Al7BN8 in Cm, Ti replacing Al (Ti_Al), ordered-alloy cell, site 4b, N coordination number 4, mean interatomic distance to these N atoms 1.90 Å by r2SCAN with HSE06 band edges (remark: this method missed its lab check on levels) => zero-phonon line for hole capture in charge state 0 3.40 eV, relaxation energy for hole capture in charge state 0 0.81 eV, average vibrational quantum for hole capture by a center of charge 0 88 meV, lower limit on the Huang–Rhys factor for hole capture by a center of charge 0 9.2, classical hole capture barrier (q = 0) 2.07 eV, spectral width of the emission at T = 300 K (h⁺ capture, initial q = 0) 0.65 eV
O at the asymmetric 60° grain boundary (-9 3 4)/(-5 -1 20) in C11b MoSi2, lowest-energy decoration found, 3.32 solute atoms per nm² by RPBE (remark: not checked against measurements; the solute changed the boundary's structure; a lower structure may exist) => ⟨E_seg⟩ per solute atom (from its most stable bulk MoSi2 site, negative if bound) -3.18 eV
Ni5Sb2 in C2/m, r2SCAN-relaxed structure, b < c < a by LAK + Boltzmann transport with a constant mean free path (remark: the same calculation in r2SCAN missed its lab check; the mean Hall coefficient's sign depends on the scattering that is assumed) => direction-averaged ordinary low-field Hall coefficient RH at 295 K (negative for electrons) -0.123 ×10⁻¹⁰ m³/C
gaseous ZnMe(O2CH), name: (formato)(methyl)zinc by binary-encounter-Bethe (BEB) theory on Hartree-Fock orbitals with an ωB97M-V threshold (remark: not checked against measurements) => electron-impact ionisation rate coefficient for Maxwellian electrons at kT = 2 eV 1.3e-16 m³/s, electron-impact ionisation rate coefficient for Maxwellian electrons at kT = 3 eV 1.2e-15 m³/s, electron-impact ionisation rate coefficient for Maxwellian electrons at kT = 5 eV 9.3e-15 m³/s, electron-impact ionisation rate coefficient for Maxwellian electrons at kT = 10 eV 5.5e-14 m³/s
NH on Co(0001), supercell area of 0.85 nm² by optB88-vdW//rev-vdW-DF2 (remark: not checked against measurements) => E_f per adsorbate at 15.3 nm⁻² (average, referenced to NH3(g) and H2(g)) 0.28 eV, E_f per adsorbate at 16.5 nm⁻² (average, referenced to NH3(g) and H2(g)) 0.43 eV, E_f per adsorbate at 18.8 nm⁻² (average, referenced to NH3(g) and H2(g)) 0.68 eV
Hf0.5Zr0.5O2:Sc (Pca2₁, 6.25% cation-site substitution, 1.56% of O sites vacant for charge balance), biaxially strained (+2%) (001) film, one Hf15Zr15Sc2O63 special quasi-random supercell, monodomain state, direction 1 the long axis and direction 3 the polar axis, with P measured from fluorite by PBEsol (remark: not checked against measurements) => substrate-clamped piezoelectric constant d33,f in the out-of-plane direction -5.52 pm/V
a C vacancy near the interface of SiO2 on 4H-SiC(11-20), 2.2 Å into the 4H-SiC from interface 2, at a site bonded to 4 Si, Fermi level at the VBM of 4H-SiC, against graphite by HSE06 (remark: one site in one model; the defect moves or rebonds away from this site; not checked against measurements) => E_form(q = +2) 0.16 eV, E_form(q = +1) 0.25 eV, E_form(q = 0) 1.90 eV
uncovered (111) face of rhodium, C atom (in CO; bonded to O, and to 3 Rh of the surface) of the adsorbed product of the step Ru(dmbd)(CO)3 → Ru(dmbd)(CO)2* + CO* (dmbd = 2,3-dimethylbutadiene), adsorbate coverage of 1.01 per nm² by r2SCAN+rVV10 (remark: the product may have lower forms) => internuclear distance of the carbon-oxygen bond 1.19 Å, distance from C to the nearest surface Rh atom 2.05 Å, longest C–Rh bond length to the surface 2.06 Å, height h above the top non-H atom of the adsorbate-free slab 1.4 Å